We ran GGA-PBEsol on tetragonal MoSi₂(110) ∥ Ru(0001) coincidence interface with Si on an Mo site (antisite coverage of one per 1.24 nm², surface unit cells matched 7:19, relative rotation 4.2°, 1.6% and 1.3% strain on Ru) (remark: the same calculation in r2SCAN missed its lab check; an idealized interface, with no sites tried inside the Ru; a lower structure may exist; a lower, rearranged form isn't counted; the conductor would break within itself first) and found that its Rice–Wang work-of-separation change per antisite atom with the antisite on the Ru fracture surface, negative if embrittling is -1.40 eV.